{"compound": "tetragonal CaAu2O4", "space_group": "I4_1/a", "method": "r2SCAN", "electrons per atom (filled shells, Au 5d)": 8.8, "band centre from the valence band top (filled shells, Au 5d) [eV]": -3.83, "electrons per atom (filled shells, O 2p)": 5.0, "band centre from the valence band top (filled shells, O 2p) [eV]": -2.81}